Computed values

* monoclinic CoPd4Pt (space group C2/m): r2SCAN 3d orbital population per Co atom (occupied states) 7.5, mean energy of the filled cobalt 3d states measured from the Fermi level -2.72 eV, 4d orbital population per Pd atom (occupied states) 9.3, mean energy of the filled palladium 4d states measured from the Fermi level -2.80 eV, 5d orbital population per Pt atom (occupied states) 9.0, mean energy of the filled platinum 5d states measured from the Fermi level -3.17 eV
* orthorhombic GdSeCl (space group Pmmn): r2SCAN+rVV10 heat of formation -2.36 eV per atom
* trigonal KNaSO4 (space group P3m1): r2SCAN density-of-states mass of conduction electrons 0.56 m_0, NC (300 K) 1e+19 cm⁻³, CB1–CB2 separation 2.68 eV, effective mass of holes 7.0 m_0, hole density-of-states effective mass 21 m_0, effective density of states in the valence band at 300 K 2.4e+21 cm⁻³
* monoclinic C2H12CuN8O8 (space group C2/c): r2SCAN+rVV10 shifted to the HSE06 gap refractive index for 589 nm light polarised parallel to the b-axis 1.76, index of refraction at 589 nm approximately perpendicular to the bc-plane 1.89, refractive index at 589 nm at 5° to the c axis 1.92
* hexagonal PdCu3Ga3 (space group P6_3/m): r2SCAN cell volume per atom 13.5 Å³/atom
* hexagonal LiMg(NH3)2(BH4)3 (space group P6_3/m): r2SCAN cell volume per atom 8.2 Å³/atom
* MnIr3 (space group Pm-3m): r2SCAN magnitude of the Mn spin magnetic moment with spin-orbit coupling 3.41 μ_B
* CAs2O5 (space group P1): r2SCAN+rVV10 average Bader charge of C 2.35 e, average Bader charge of As 1.86 e, average Bader charge of O -1.21 e
* cubic Ba4CeV3O12 (space group Im-3m): r2SCAN+U net spin moment 0.15 μB/atom
* triclinic C19H14ClCuN3O (space group P-1): r2SCAN+rVV10 cell volume per atom 10.4 Å³/atom
* tetragonal NbVPd2 (space group P4/mmm): r2SCAN ρλ along the worst axis 14.9 ×10⁻¹⁶ Ω m²
* rhombohedral SrS2O6 (space group R3): r2SCAN+rVV10 second-order elastic constant C15 0.8 GPa